Os2Al3 (I4/mmm), O at a vacancy of Os near Os on Al's site, replacing one 2a Al atom
functional: DFT (PBEsol)
remark: not checked against measurements; it's magnetic in only some functionals
formation energy relative to that of interstitial O next to a vacancy of Al, vacancy on the 2an Al site: -2.66 eV